Simulation summary

Compound, Case, Functional, Remark, ΔBE(Al 2p3/2) vs. the substrate peak [eV]
clean α-Al2O3(0001), "surface Al atom (bonded to 3 O, and to S of the adsorbate; 0.5 Å above the adsorbate-free surface's top heavy atom) beside intact adsorbed COS, 0.73 nm⁻² coverage", PBEsol ΔSCF on r2SCAN+rVV10 geometries, "its lab check passed, but had no case like this", 0.56
"AlN(10-10), with one OH on each top Al and one H on each top N", "Al atom (bonded to 3 C, and to O of the surface) of intact adsorbed AlMe3, coverage 1.08 per nm²", HSE06 ΔSCF on r2SCAN+rVV10 geometries, "its lab check passed, but had no case like this; the surface is metastable, as it has a lower form", -1.47